Simulation summary

1. amorphous SiO2 with 4.1 OH per nm², reaction [C6H4N3]* + HfCp(NMe2)3 → NMe2* + [C6H4N3]Hf(C5H5)(NMe2)2 (HfCp(NMe2)3 = (cyclopentadienyl)tris(dimethylamido)hafnium) at a full inhibitor layer of benzotriazole (bound by benzotriazole + OH* → C6H4N3* + H2O; 2.1 per nm²), less one molecule per cell,, 1.45 nm² cell: r2SCAN+rVV10 (remark: not checked against measurements; an unconfirmed saddle; one patch of a glass that a learned potential made; the reference layer relaxed to a lower form; the slab has a lower form) ETS − E(separated reactants) -0.29 eV, activation barrier relative to the adsorbed state 0.67 eV
2. bare (0001) face of ruthenium, reaction HfCpCl3 → Hf(C5H5)Cl2* + Cl* (HfCpCl3 = trichloro(cyclopentadienyl)hafnium) at a full inhibitor layer of acetylacetone (enol) (bound by Hacac → C5H7O2* + ½ H2; 2.5 per nm²), less one molecule per cell,, slab cell with a surface area of 1.57 nm²: rev-vdW-DF2//r2SCAN+rVV10 (remark: not checked against measurements; an unconfirmed saddle; the inhibitors move aside, over an unknown barrier) ETS − E(separated reactants) -0.79 eV, activation barrier relative to the adsorbed state 0.29 eV, change in transition-state energy on inhibition, inhibited minus uninhibited, most favourable site on each surface 1.60 eV
3. amorphous Si3N4 with 4.3 NH2 and 4.3 NH per nm², reaction N-H* + HfCp(NMe2)3 → N-Hf(C5H5)(NMe2)2* + HNMe2 (HfCp(NMe2)3 = (cyclopentadienyl)tris(dimethylamido)hafnium) at a full inhibitor layer of benzotriazole (bound by benzotriazole + NH2* → C6H4N3* + NH3; 3.4 per nm²), 1.16 nm² cell: ωB97M-V//r2SCAN+rVV10 (remark: not checked against measurements; from a constrained structure, not a true saddle; its edge-sharing tetrahedra may be unusually reactive; one patch of a glass that a learned potential made; the slab has a lower form) ETS − E(separated reactants) 4.46 eV, activation barrier relative to the adsorbed state 5.32 eV, change in transition-state energy on inhibition, inhibited minus uninhibited, most favourable site on each surface 5.00 eV